Computed values

TiSiO4 (#150), N_{O} center (next to 1 Si and 1 Ti), 12.5% N-doped by PBEsol -> net spin magnetisation per cell 1 μ_B
Ga3As2Sb (Imm2), Fe substituting for Ga (next to 2 As and 2 Sb), 16.7% Fe by PBE+U (remark: doubtful: the moment doesn't fit the electron count, so bands are partly filled on this k-mesh) -> net spin magnetisation per cell 4.185 μ_B, highest spin magnetic moment among all atomic sites 3.380 μ_B
Zn4SnSiO8 (F-43m), P substituting for O (1-fold site), 1 in 32 by r2SCAN+rVV10 -> net spin magnetisation per cell 1 μ_B, highest spin magnetic moment among all atomic sites 0.263 μ_B
tetragonal AgInSe2, Pb_{In} center, 1-in-8 replacement by HSE06 -> net spin magnetisation per cell 1 μ_B, highest spin magnetic moment among all atomic sites 0.042 μ_B